First-principles data

Compound; Case; Method; Remark; Result
low-density amorphous InGaZnO4 (5.24 g/cm³); "O atom (neighbours Ga at 1.88 Å (which has 3 O), Ga at 1.88 Å (4 O), Zn at 2.08 Å (4 O), Zn at 2.34 Å (4 O); 2.84 Å from the defect) at an O vacancy holding one H (charge +1; as H on metal; the missing O was bonded to 1 In, 1 Ga and 1 Zn; nearest metals Ga at 1.5 Å, Zn at 2.4 Å, In at 3.3 Å, Zn at 3.4 Å and Zn at 3.4 Å)"; r²SCAN ΔSCF; "not checked against measurements; a learned potential made the glass; without the cell's charged background, about 0.2 eV higher per unit of positive charge"; core-level O 1s binding-energy shift (relative to its element's mean in the defect-free film) 0.69 eV
an O vacancy with added N near the interface of orthorhombic Hf0.5Zr0.5O2(100) on amorphous SiO2; 0.7 Å into the orthorhombic Hf0.5Zr0.5O2 from interface 1; r2SCAN; "one site in one model; not checked against measurements"; "passivation reaction energy (negative if exothermic) exchanging atoms with N2 molecules (Fermi level at mid-gap of orthorhombic Hf0.5Zr0.5O2) 1.74 eV; passivation reaction energy (negative if exothermic) from NH3, releasing 3/2 H2 (Fermi level at mid-gap of orthorhombic Hf0.5Zr0.5O2) 2.73 eV"
the aqueous cleavage of the Si-N bond of Si(NH2)3-NHSi(CH3)3 (a cluster model of SiCN) by acid hydrolysis with H3O⁺; 3 further explicit waters, etchant at 1 mol/L, associative path; r²SCAN-D4/SMD//B3LYP-D4; "this method missed its lab check; probably overstates the barrier, as another protonated group would leave first; ωB97M-V's Si-N barriers are far below those from measured etch rates"; "Gibbs energy barrier at 25 °C (largest rise from the reactants or any minimum reached first) 46.3 kJ/mol; log10 of the Eyring rate per bond in s⁻¹ (25 °C, 1 mol/L of etchant) 4.7"
uptake of one C6H8O7 molecule by [Hf(OH)4(H2O)2](aq) to produce [Hf(C6H5O7)(OH)(H2O)3](aq) with loss of 2 H2O; ligand, in any protonation state: citrate; ωB97M-V/SMD//B3LYP-D4 with no outer waters; not checked against measurements, and ωB97M-V/SMD's mean absolute error on binding constants is 8.1 log units; "log10 of the equilibrium constant at 25 °C 13.3; standard Gibbs energy of reaction at 25 °C -75.7 kJ/mol"